DFT results

formula	symmetry	method	result
Ac2AsSe	R-3m	r2SCAN meta-GGA	crystallographic density Dx 7.76 g/cc; energy relative to competing phases -16 meV per atom; atomisation energy per atom 5.14 eV atom⁻¹; electronic density of states at the Fermi level N(EF) 0.36 per eV per atom
K2HfO2(O2)	C2/c	r2SCAN meta-GGA	crystallographic density Dx 4.62 g/cc; energy relative to competing phases 38 meV per atom; atomisation energy per atom 5.13 eV atom⁻¹